Calculated properties

| Formula | System | Functional | Remark | N 1s ΔBE (ref.: N bound to 2 C and 1 Hf in gaseous Hf[N(CH3)2]4) [eV] | N 1s BE shift due to initial-state effects, relative to N with bonds to 2 C and Hf in Hf(NMe2)4 vapor [eV] | Final-state contribution to the N 1s binding energy shift relative to N bonded to 2 C and Hf in gas-phase Hf(NMe2)4 [eV] |
|---|---|---|---|---|---|---|
| aminated (001) surface of monoclinic HfO2 with 3.8 bridging NH2 and 3.8 bridging OH groups per nm² | N atom (bonded to 2 C and Hf; one of 3 alike) of intact adsorbed Hf(NMe2)4, coverage 0.95 per nm² | r2SCAN ΔSCF on r2SCAN+rVV10 geometries | not checked against measurements; the surface is metastable, as it has a lower form; at best metastable, as a reacted form is lower | -1.06 | -0.13 | -0.93 |